Simulation summary

With HSE06, we obtain for Li2Ba2WO6 (R-3m) a magnetic moment of 0.00 μ_B/atom.
With r2SCAN+rVV10, we obtain for K2AgBSe4 (P-1) a formation energy from the elements of -0.64 eV per atom.
With r2SCAN, we obtain for FeRuO3F2 (P-1) a volume per atom of 10.9 Å3/atom.
Calculations on ScCo4As2 (P42/mnm) with r2SCAN yield a maximum on-site magnetic moment of 1.60 μB, a saturation magnetisation μ_0M_s of 0.74 T, an abs((N_↑ − N_↓)/(N_↑ + N_↓)) at EF of 44 % and an energetic preference for ferromagnetism over the lowest-lying alternative ordering of 14 meV per magnetic atom.
With r2SCAN+rVV10, we obtain for Pd2BaS4 (P2_1/m) a D_calc of 5.17 g/cm³, an energy above the convex hull of competing phases of -19 meV atom⁻¹ and an energy of cohesion of 4.36 eV per atom.
With G0W0@r2SCAN, we obtain for Cs3SbS3 (R3m) an offset of the lowest direct bandgap above the fundamental bandgap in one-shot GW before excitonic corrections of 0.07 eV.
With r2SCAN, we obtain for Ga4Rb2O7 (P-1) a magnetic moment of 0.00 μ_B/atom.
With HSE06, we obtain for Al5C3N (P63mc) a computed minimum direct band gap of 2.45 eV.